Simulation summary

Within DFT (r2SCAN), Al2TiGe (I4/mmm, No. 139) is found to have a plasma energy ħω_p of 3.44 eV, a vF,rms of 3.93 ×10⁵ m/s, an electrical resistivity times electron MFP of 18.0 ×10⁻¹⁶ Ω m², a min. plasma freq. of 3.29 eV, a largest principal value of ωp of 3.72 eV and a resistivity scaling figure of merit ρλ for the best axis of 16.5 ×10⁻¹⁶ Ω m². Within r²SCAN+rVV10, K2TeCl4 (I4/mmm, No. 139) is found to have a closest Te–Cl contact distance of 2.61 Å and a closest K–Cl contact distance of 3.24 Å. BiLa2Rb3Te6 (C2/m, No. 12) was studied in r²SCAN+rVV10, where its closest Bi–Te contact distance equals 3.17 Å, its closest La–Te contact distance equals 3.24 Å and its closest Rb–Te contact distance equals 3.63 Å. Within r²SCAN+rVV10, Tl3LiTe2 (Ibam, No. 72) is found to have a number of electrons in occupied 6s states per Tl atom of 1.8, a centre of gravity of the occupied Tl 6s states with respect to the top of the valence band of -5.29 eV, a number of electrons in occupied 6p states per Tl atom of 1.2, a number of electrons in occupied 5s states per Te atom of 1.7, a centre of gravity of the occupied Te 5s states with respect to the top of the valence band of -10.69 eV and a number of electrons in occupied 5p states per Te atom of 4.5. Within DFT (r2SCAN), WMoRhPt (Pmmm) is found to have a bulk modulus of 307 GPa. Within DFT (r2SCAN), WNiPt3 (C2/c) is found to have a mean atomic volume of 14 A^3/atom. Fe2Bi2O7 (Fd-3m, No. 227) was studied in r²SCAN+U, where its D_calc equals 7.91 g/cc. Al4Pd3Sr2Ge (P-4m2, No. 115) was studied in DFT (r2SCAN), where its Ge NQCC (absolute value) equals 56.3 MHz and its frequency of the uppermost Ge NQR line equals 9.38 MHz. MnMoLa2Si2C (Cm, No. 8) was studied in DFT (r2SCAN), where its avg. Bader charge (La) equals 1.53 e, its avg. Bader charge (Mo) equals 0.38 e, its avg. Bader charge (Mn) equals 0.44 e, its avg. Bader charge (Si) equals -1.15 e and its avg. Bader charge (C) equals -1.60 e. Within DFT (r2SCAN), Cu4ZnFeGe2S8 (Amm2) is found to have a largest on-site spin moment (sphere-integrated) of 3.20 μ_B. FeLiI4 (P-42c, No. 112) was studied in r²SCAN+U+rVV10, where its number of electrons in occupied 3d states per Fe atom equals 6.1, its centre of gravity of the occupied Fe 3d states with respect to the top of the valence band equals -5.48 eV, its number of electrons in occupied 5p states per I atom equals 5.4 and its centre of gravity of the occupied I 5p states with respect to the top of the valence band equals -1.38 eV. α-Cs2CdI4 (P21/m) was studied in r²SCAN+rVV10, where its hole effective mass along b equals 0.32 m_0, its hole effective mass at 5° from the a axis equals 6.2 m_0 and its hole effective mass at 5° from the normal to the ab plane equals 12 m_0. Al2NiY (Pnma, No. 62) was studied in DFT (r2SCAN), where its ⟨V_Bader⟩(Y) equals 16.0 Å³, its ⟨V_Bader⟩(Ni) equals 26.6 Å³ and its ⟨V_Bader⟩(Al) equals 14.0 Å³. ThPbK2S4 (P2/m, No. 10) was studied in r²SCAN+rVV10 shifted to the HSE06 gap, where its n(589 nm, E ⊥ ab) equals 2.32, its refractive index nb at 589 nm equals 2.53 and its index of refraction along a at a wavelength of 589 nm equals 2.59. Pd6Mg2BP (P-1, No. 2) was studied in DFT (r2SCAN), where its closest Pd–B contact distance equals 2.05 Å, its closest Pd–P contact distance equals 2.29 Å and its closest Mg–Pd contact distance equals 2.68 Å. SnSb2Te4 (R-3m, No. 166) was studied in hybrid DFT (HSE06), where its calculated energy gap equals 0.5 eV.